Calculated properties

With MACE-MPA-0 (machine-learned potential), we obtain for rhombohedral InGaO3 (R3c) a lowest optical phonon at the zone centre (negative if imaginary) of 127.3 cm⁻¹.

Calculations on orthorhombic Mg3SSe2 (Imm2) with SevenNet-l3i5 (machine-learned potential) yield a lowest optical phonon at the zone centre (negative if imaginary) of 73.19 cm⁻¹.

With MACE-MPA-0 (machine-learned potential), we obtain for a two-dimensional structure of SnSeTe (+2.4% biaxial strain in its plane) a lowest optical phonon at the zone centre (negative if imaginary) of 94.26 cm⁻¹.

With DFT-PBEsol, we obtain for hexagonal TiNbCN (P-6m2) a lowest optical phonon at the zone centre (negative if imaginary) of 253.4 cm⁻¹.